Simulation summary

Mg2N2S (C2/m, No. 12) by r2SCAN -> density 2.692 g/cm^3, ⟨dNN⟩ 1.893 Å, lattice constant a 6.809 Å, b lattice parameter 3.453 Å, c lattice constant 5.956 Å, conventional unit cell angle β 106.8 degrees
V3FeCo4 (I4/mmm, No. 139) by PBEsol -> density 8.471 g/cm^3, ⟨dNN⟩ 2.458 Å, lattice constant a 3.534 Å, c lattice constant 13.95 Å, mean distance d_avg of the 12 nearest atoms from the V site 2.496 Å
Cu3AsS4 (P-43m, No. 215), -2.4% (001) biaxial strain by r2SCAN -> density 4.583 g/cm^3, ⟨dNN⟩ 2.258 Å, distance from arsenic to the closest atom in its first coordination shell 2.284 Å, distance from arsenic to the furthest atom in its first coordination sphere 2.284 Å, relative change in the (001) interplanar spacing 3.025 % [observed: unstrained Cu3AsS4 (enargite, Pmn21): density 4.4 g/cm³ (X-ray cell)]
NbRu5C4 (P4/mmm, No. 123) by r2SCAN -> density 9.797 g/cm^3, ⟨dNN⟩ 2.207 Å, lattice constant a 2.701 Å, c lattice constant 15.02 Å, mean distance d_avg of the 8 nearest atoms from the C site 2.345 Å
Mo2IrCo (P4/mmm, No. 123) by r2SCAN -> density 13.30 g/cm^3, ⟨dNN⟩ 2.685 Å, lattice constant a 3.797 Å, c lattice constant 3.836 Å, mean distance d_avg of the 12 nearest atoms from the Ir site 2.694 Å
C2F3N (Cmc2_1, No. 36), at 3 gigapascals by HSE06+D3 -> density 2.170 g/cm^3, ⟨dNN⟩ 1.269 Å, average F-site bond length (first coordination sphere) 1.330 Å
Mo4RuPt2Ni (Amm2, No. 38) by r2SCAN -> density 13.29 g/cm^3, ⟨dNN⟩ 2.717 Å, lattice constant a 4.462 Å, b lattice parameter 5.461 Å, c lattice constant 9.572 Å, mean distance d_avg of the 12 nearest atoms from the Ru site 2.743 Å
Hf5MoIr4 (P4/mmm, No. 123) by r2SCAN -> density 16.65 g/cm^3, ⟨dNN⟩ 2.807 Å, lattice constant a 3.328 Å, c lattice constant 15.82 Å, mean distance d_avg of the 8 nearest atoms from the Ir site 2.837 Å